Calculated properties

rhombohedral In3AlAs3Bi in R3m
functional: LDA
density of electronic states g(E) within roughly 0.2 eV on either side of the Fermi level: 0.084 states/eV per atom